Simulation summary

Compound  System  Method  Remark  Activation energy for molecular desorption from the Arrhenius equation at 250 °C [eV]  Base-10 logarithm of the rate constant for desorption of the intact molecule in s⁻¹ at 150 °C  Base-10 logarithm of the rate constant for desorption of the intact molecule in s⁻¹ at 250 °C  Base-10 logarithm of the rate constant for desorption of the intact molecule in s⁻¹ at 350 °C  Base-10 logarithm of the rate constant for desorption of the intact molecule in s⁻¹ at 450 °C
methylated a-SiO$_{2}$ representing SiOCH, with surface densities of 2.8 nm⁻² for Si-CH$_{3}$ and 1.4 nm⁻² for OH  butyl(dimethylamino)dimethylsilane adsorbed, supercell area of 1.45 nm²  transition-state theory on optB88-vdW//r²SCAN+rVV10  not checked against measurements; one patch of a glass that a learned potential made; the slab may have a lower form  1.23  4.5  7.4  9.2  10.6